| Compound | Symmetry | System | Theory | Result |
|---|---|---|---|---|
| TaNb<sub>6</sub>WC<sub>4</sub> | P3m1 | at 2 GPa | DFT (r2SCAN) | density of states N(E) averaged over approximately E<sub>F</sub> ± 0.4 eV 0.381 states/eV per atom |
| Lu<sub>2</sub>Zn<sub>3</sub>Si | Fmmm | - | r2SCAN+SOC | density of states N(E) averaged over approximately E<sub>F</sub> ± 0.4 eV 0.450 states/eV per atom |
| Y<sub>4</sub>Co<sub>2</sub>Sn<sub>5</sub> | C2/m | +1% isotropic strain within the (010) plane | SOGGA11 | density of states N(E) averaged over approximately E<sub>F</sub> ± 0.4 eV 0.673 states/eV per atom |
| C14 ZrMn<sub>2</sub> | - | ferromagnetic order | DFT (LDA) | density of states N(E) averaged over approximately E<sub>F</sub> ± 0.4 eV 1.259 states/eV per atom; near-E<sub>F</sub> spin polarization 11.33 %; highest spin magnetic moment among all atomic sites 0.939 Bohr magnetons |